Simulation summary

[r2SCAN+rVV10] FrK2At3 in P-3m1: electron effective mass in the ab plane = 0.28 mₑ, electron effective mass along [001] = 0.27 mₑ
[r2SCAN+rVV10] LiTlSrCl4 in #11: b-axis electron effective mass = 0.61 mₑ, electron effective mass along a direction 5° from [001] = 0.95 mₑ, CB effective mass m_e* at 5° from the a* direction = 2.5 mₑ